[r2SCAN linear response] Co₄O₅ [P1̄]: Curie-Weiss temperature from linear response = -649 K
[r2SCAN meta-GGA] Cs₂CoO₃ [C2/m], bands: r2scan: bandwidth W of the frontier d manifold = 2.60 eV, largest hopping integral in the frontier d bands = 0.876 eV, energy spread of the frontier d-orbital levels = 1.63 eV
[r2SCAN+U+rVV10] FeCl4 [I-42m]: maximum local magnetic moment = 3.73 Bohr magnetons, μ0M = 0.37 T, unsigned degree of spin polarisation at EF = 100 %, lowest energy among non-FM spin configurations, referenced to FM = 28 meV per magnetic atom
[r2SCAN meta-GGA] YPtIn₂ [Cmcm]: net magnetic moment μ = 0.00 μB/atom
[HSE06 hybrid DFT] MnPd₃O₄ [Cmmm]: net magnetic moment μ = 0.00 μB/atom
[r2SCAN meta-GGA] vanadium phosphorus triselenide (VPSe₃) [C2/m]: ρ_calc = 4.47 g/cc, ΔE vs. competing phases = -54 meV atom⁻¹, cohesive energy of the solid = 3.74 eV atom⁻¹
[HSE06 hybrid DFT] CoU2O6 [P321]: net magnetic moment μ = 0.11 μB/atom
[HSE06 hybrid DFT] cesium platinide (Cs₂Pt) [Pnma]: calculated min. direct gap = 2.49 eV
[r2SCAN+rVV10] BiAu₃I₆ [R3̄]: volume = 36.8 Å³/atom
[r2SCAN linear response, mean field] Ni₂PdO₃ [P3̄m1]: mean-field Néel temperature T_N from linear-response theory = 789 K
[r2SCAN+D4] (C₄H₆O₂)(Cl₂) [P1̄]: formation energy = -0.33 eV atom⁻¹
[r2SCAN meta-GGA] GdHf₂O₅F [Imm2]: ρ_calc = 9.59 g/cc, ΔE vs. competing phases = 107 meV atom⁻¹, cohesive energy of the solid = 7.33 eV atom⁻¹